First-principles data

* CdHg4Se3STe (C2221), ε_biax = +1% in the (010) plane: HSEsol total energy per atom referenced to zero strain 0.818 meV/atom, mean in-plane stress (negative in compression) 0.457 GPa
* Bi2O2Se (I4/mmm), uniaxial strain ∥ [100]: +1.5%: DFT-LDA total energy per atom referenced to zero strain 1.593 meV/atom, longitudinal stress in uniaxial tension (+) or compression (−) 1.890 GPa